DFT results

We ran ωB97M-V//ωB97X-D3(BJ) on the reaction WO2(OH)(g) + e⁻ → WO2(g) + OH⁺(g) + 2e⁻ (remark: not checked against measurements; spin-contaminated) and found that its minimum energy thermochemically required for the reaction at 0 K is 18.30 eV.
We ran CCSD(T)//ωB97X-D3(BJ) on the gas-phase ion-pair formation e⁻ + TiCpH2 → TiCpH⁺ + H⁻ + e⁻ (remark: not checked against measurements) and found that its minimum energy thermochemically required for the reaction at 0 K is 8.43 eV.
When the gas-phase dissociative ionization e⁻ + HfCl3(NCO) → HfCl3⁺ + NCO + 2 e⁻ is calculated with r2SCAN-D4//ωB97X-D3(BJ) (remark: not checked against measurements), the minimum energy thermochemically required for the reaction at 0 K is 13.14 eV.
We ran ωB97M-V//ωB97X-D3(BJ) on the gas-phase dissociative ionization e⁻ + AlH(OSiH3) → AlH⁺ + SiH3O + 2 e⁻ (remark: not checked against measurements) and found that its minimum energy thermochemically required for the reaction at 0 K is 12.33 eV.
When F⁺ fragment ion production via e⁻ + MoF2Cl4 → MoFCl4 + F⁺ + 2e⁻ in the gas phase is calculated with B2GP-PLYP-D3(BJ)//ωB97X-D3(BJ) (remark: not checked against measurements), the minimum energy thermochemically required for the reaction at 0 K is 20.44 eV.
We ran B2GP-PLYP-D3(BJ)//ωB97X-D3(BJ) on the gas-phase ion-pair formation e⁻ + GeCl(NH2)2 → GeCl(NH2)⁺ + NH2⁻ + e⁻ (remark: not checked against measurements) and found that its minimum energy thermochemically required for the reaction at 0 K is 10.25 eV.
When the gas-phase dissociative ionization e⁻ + Al(OMe)2 → Al(OMe) + OCH3⁺ (rearranged) + 2 e⁻ is calculated with ωB97M-V//ωB97X-D3(BJ) (remark: not checked against measurements), the minimum energy thermochemically required for the reaction at 0 K is 9.65 eV.
When the gas-phase dissociative ionization e⁻ + Mg(NEt2)(OH) → Mg(NEt2) + OH⁺ + 2 e⁻ is calculated with r2SCAN-D4//ωB97X-D3(BJ) (remark: not checked against measurements), the minimum energy thermochemically required for the reaction at 0 K is 17.52 eV.
When the gas-phase dissociative ionization e⁻ + AsClBr2 → AsBr2⁺ + Cl + 2 e⁻ is calculated with PBE0-D3(BJ)//ωB97X-D3(BJ) (remark: not checked against measurements), the minimum energy thermochemically required for the reaction at 0 K is 11.51 eV.
We ran PBE0-D3(BJ)//ωB97X-D3(BJ) on the gas-phase dissociative ionization e⁻ + TaCl2(OMe) → TaCl(OMe)⁺ + Cl + 2 e⁻ (remark: not checked against measurements) and found that its minimum energy thermochemically required for the reaction at 0 K is 11.82 eV.
When the gas-phase ion-pair formation e⁻ + TaOF3 → TaOF2⁺ + F⁻ + e⁻ is calculated with CCSD(T)//ωB97X-D3(BJ) (remark: not checked against measurements), the minimum energy thermochemically required for the reaction at 0 K is 12.15 eV.
We ran PBE0-D3(BJ)//ωB97X-D3(BJ) on the gas-phase ion-pair formation e⁻ + GeCl3(NEt2) → GeCl3⁻ + NEt2⁺ (rearranged) + e⁻ (remark: not checked against measurements) and found that its minimum energy thermochemically required for the reaction at 0 K is 4.31 eV.
We ran CCSD(T)//ωB97X-D3(BJ) on I-atom loss on electron ionization of gaseous CoI2 (products: CoI⁺ + I + 2 e⁻) (remark: not checked against measurements; includes a large, rough spin-orbit shift) and found that its minimum energy thermochemically required for the reaction at 0 K is 11.25 eV.
When F-atom loss on electron ionization of gaseous MoHF3 (products: MoHF2⁺ + F + 2 e⁻) is calculated with ωB97M-V//ωB97X-D3(BJ) (remark: not checked against measurements), the minimum energy thermochemically required for the reaction at 0 K is 14.21 eV.
When the gas-phase dissociative electron attachment e⁻ + TaMeCl → TaMe + Cl⁻ is calculated with CCSD(T)//ωB97X-D3(BJ) (remark: not checked against measurements; a ground state's spin is unsure), the minimum energy thermochemically required for the reaction at 0 K is 1.19 eV.
When the gas-phase dissociative electron attachment e⁻ + Mo(iPrCp)2H2 → Mo(iPrCp)H2 + iPrCp⁻ is calculated with ωB97M-V//ωB97X-D3(BJ) (remark: not checked against measurements), the minimum energy thermochemically required for the reaction at 0 K is 3.24 eV.
When gas-phase dissociative attachment (e + Co(SiH3)(CO)3 → SiH3 + Co(CO)3⁻) is calculated with r2SCAN-D4//ωB97X-D3(BJ) (remark: not checked against measurements; the double hybrid and the other functionals disagree), the minimum energy thermochemically required for the reaction at 0 K is 0.20 eV.
We ran ωB97M-V//ωB97X-D3(BJ) on O-atom loss on electron ionization of gaseous CrO2F (products: CrOF⁺ + O + 2 e⁻) (remark: not checked against measurements; unsure, as CCSD(T) disagrees) and found that its minimum energy thermochemically required for the reaction at 0 K is 13.63 eV.
When e + Cu(C2H4) → C2H4+ + Cu- + e (ion-pair production, gas phase) is calculated with B2GP-PLYP-D3(BJ)//ωB97X-D3(BJ) (remark: not checked against measurements), the minimum energy thermochemically required for the reaction at 0 K is 9.44 eV.
We ran ωB97M-V//ωB97X-D3(BJ) on the gas-phase dissociative electron attachment e⁻ + AuCl2 → AuCl⁻ + Cl (remark: not checked against measurements) and found that its minimum energy thermochemically required for the reaction at 0 K is 0.33 eV.
When the gas-phase dissociative electron attachment e⁻ + ZrCp(OH) → Zr(OH)⁻ + Cp is calculated with B2GP-PLYP-D3(BJ)//ωB97X-D3(BJ) (remark: not checked against measurements; spin-contaminated), the minimum energy thermochemically required for the reaction at 0 K is 4.38 eV.
When the gas-phase dissociative ionization e⁻ + RhHCl → RhCl⁺ + H + 2 e⁻ is calculated with PBE0-D3(BJ)//ωB97X-D3(BJ) (remark: not checked against measurements), the minimum energy thermochemically required for the reaction at 0 K is 11.36 eV.
When the gas-phase dissociative ionization e⁻ + Ru(acac) → Ru + acac⁺ (rearranged) + 2 e⁻ (acac: acetylacetonato) is calculated with B2GP-PLYP-D3(BJ)//ωB97X-D3(BJ) (remark: not checked against measurements; a ground state's spin is unsure; an atom's spin-orbit lowering may be too small), the minimum energy thermochemically required for the reaction at 0 K is 11.69 eV.
We ran PBE0-D3(BJ)//ωB97X-D3(BJ) on H⁺ fragment ion production via e⁻ + As2H4 → AsH2AsH + H⁺ + 2e⁻ in the gas phase (parent molecule: diarsane) and found that its minimum energy thermochemically required for the reaction at 0 K is 16.59 eV.
We ran CCSD(T)//ωB97X-D3(BJ) on gas-phase dissociative attachment (e + NbO(OH)2 → OH + NbO(OH)⁻) (remark: not checked against measurements; some of this molecule's thresholds have a large triples correction; a ground state's spin is unsure) and found that its minimum energy thermochemically required for the reaction at 0 K is 4.30 eV.
We ran B2GP-PLYP-D3(BJ)//ωB97X-D3(BJ) on the gas-phase ion-pair formation e⁻ + GaH2(SMe) → GaH(SMe)⁺ + H⁻ + e⁻ (remark: not checked against measurements) and found that its minimum energy thermochemically required for the reaction at 0 K is 9.60 eV.
When the gas-phase dissociative electron attachment e⁻ + Lu(OH)3 → Lu(OH)2 + OH⁻ is calculated with PBE0-D3(BJ)//ωB97X-D3(BJ) (remark: not checked against measurements), the minimum energy thermochemically required for the reaction at 0 K is 3.35 eV.
When dissociative electron attachment to gas-phase GaCl2(OCH2CF3) yielding GaCl(OCH2CF3)⁻ + Cl is calculated with ωB97M-V//ωB97X-D3(BJ) (remark: not checked against measurements), the minimum energy thermochemically required for the reaction at 0 K is 1.03 eV.
We ran PBE0-D3(BJ)//ωB97X-D3(BJ) on the gas-phase dissociative ionization e⁻ + ZrCp2Cl2 → ZrCp2Cl + Cl⁺ + 2 e⁻ (remark: not checked against measurements) and found that its minimum energy thermochemically required for the reaction at 0 K is 17.29 eV.
When the gas-phase dissociative ionization e⁻ + AlMe(PH3) → AlMe + PH3⁺ + 2 e⁻ is calculated with PBE0-D3(BJ)//ωB97X-D3(BJ) (remark: not checked against measurements), the minimum energy thermochemically required for the reaction at 0 K is 9.89 eV.
When the gas-phase dissociative electron attachment e⁻ + SiMe2(CF3) → SiMe(CF3) + CH3⁻ is calculated with ωB97M-V//ωB97X-D3(BJ) (remark: not checked against measurements), the minimum energy thermochemically required for the reaction at 0 K is 2.54 eV.
When the gas-phase dissociative electron attachment e⁻ + PH2(OMe) → PH(OMe) + H⁻ is calculated with ωB97M-V//ωB97X-D3(BJ) (remark: not checked against measurements), the minimum energy thermochemically required for the reaction at 0 K is 2.55 eV.